Calculations on an isolated pair of neutral Na and Bi atoms (lowest electronic state found, head-on collision, by centre-of-mass energy) with scalar-relativistic CCSD(T) (remark: not checked against measurements) yield a classical turning point at 1000 eV of 0.557 Å and a classical turning point at 3000 eV of 0.383 Å.
Calculations on an isolated In⁰–Re⁰ atom pair (lowest state identified, atoms colliding head-on, vs. initial relative kinetic energy) with scalar-relativistic PBE0 (remark: not checked against measurements) yield a classical turning point at 300 eV of 0.983 Å, a classical turning point at 1000 eV of 0.741 Å and a classical turning point at 3000 eV of 0.546 Å.
With scalar-relativistic MP2, we obtain for an isolated pair of neutral Sr and Ru atoms (lowest electronic state found, head-on collision, by centre-of-mass energy) (remark: not checked against measurements) a classical turning point at 30 eV of 1.361 Å, a classical turning point at 100 eV of 1.125 Å, a classical turning point at 300 eV of 0.904 Å, a classical turning point at 1000 eV of 0.660 Å and a classical turning point at 3000 eV of 0.4695 Å.
With scalar-relativistic PBE0, we obtain for an isolated Br⁰–Kr⁰ atom pair (lowest state identified, atoms colliding head-on, vs. initial relative kinetic energy) (remark: not checked against measurements) a classical turning point at 1 eV of 2.377 Å, a classical turning point at 3 eV of 2.108 Å, a classical turning point at 10 eV of 1.779 Å, a classical turning point at 30 eV of 1.458 Å, a classical turning point at 100 eV of 1.136 Å and a classical turning point at 300 eV of 0.859 Å.
With scalar-relativistic ωB97M-V, we obtain for an isolated Sc⁰–Zr⁰ atom pair (lowest state identified, atoms colliding head-on, vs. initial relative kinetic energy) (remark: not checked against measurements) a classical turning point at 1 eV of 1.848 Å, a classical turning point at 3 eV of 1.729 Å, a classical turning point at 10 eV of 1.541 Å, a classical turning point at 30 eV of 1.320 Å, a classical turning point at 100 eV of 1.049 Å and a classical turning point at 300 eV of 0.811 Å.
With scalar-relativistic Hartree-Fock, we obtain for an isolated Ni⁰–Os⁰ atom pair (lowest state identified, atoms colliding head-on, vs. initial relative kinetic energy) (remark: not checked against measurements; lacks spin-orbit coupling, which matters here) a classical turning point at 3 eV of 1.931 Å, a classical turning point at 10 eV of 1.641 Å, a classical turning point at 30 eV of 1.355 Å and a classical turning point at 100 eV of 1.077 Å.
Calculations on an isolated Si⁰–P⁰ atom pair (lowest state identified, atoms colliding head-on, vs. initial relative kinetic energy) with scalar-relativistic Hartree-Fock (remark: not checked against measurements) yield a classical turning point at 1000 eV of 0.4067 Å and a classical turning point at 3000 eV of 0.2451 Å.
Calculations on an isolated Ba⁰–Ir⁰ atom pair (lowest state identified, atoms colliding head-on, vs. initial relative kinetic energy) with scalar-relativistic r2SCAN (remark: not checked against measurements) yield a classical turning point at 300 eV of 1.020 Å, a classical turning point at 1000 eV of 0.770 Å and a classical turning point at 3000 eV of 0.568 Å.
With scalar-relativistic MP2, we obtain for an isolated Cr⁰–Ru⁰ atom pair (lowest state identified, atoms colliding head-on, vs. initial relative kinetic energy) (remark: not checked against measurements) a classical turning point at 100 eV of 0.993 Å, a classical turning point at 300 eV of 0.796 Å, a classical turning point at 1000 eV of 0.595 Å and a classical turning point at 3000 eV of 0.4131 Å.
With scalar-relativistic ωB97M-V, we obtain for the isolated neutral V–V diatomic system (lowest state identified, atoms colliding head-on, vs. initial relative kinetic energy) (remark: not checked against measurements) a classical turning point at 1000 eV of 0.500 Å and a classical turning point at 3000 eV of 0.3345 Å.
With scalar-relativistic Hartree-Fock, we obtain for an isolated S⁰–Sc⁰ atom pair (lowest state identified, atoms colliding head-on, vs. initial relative kinetic energy) (remark: not checked against measurements) a classical turning point at 1 eV of 1.744 Å, a classical turning point at 3 eV of 1.664 Å, a classical turning point at 10 eV of 1.492 Å, a classical turning point at 30 eV of 1.242 Å, a classical turning point at 100 eV of 0.951 Å and a classical turning point at 300 eV of 0.704 Å.
With scalar-relativistic Hartree-Fock, we obtain for an isolated Fe⁰–As⁰ atom pair (lowest state identified, atoms colliding head-on, vs. initial relative kinetic energy) (remark: not checked against measurements) a classical turning point at 3 eV of 1.863 Å, a classical turning point at 10 eV of 1.570 Å, a classical turning point at 30 eV of 1.292 Å, a classical turning point at 100 eV of 1.016 Å, a classical turning point at 300 eV of 0.785 Å and a classical turning point at 1000 eV of 0.550 Å.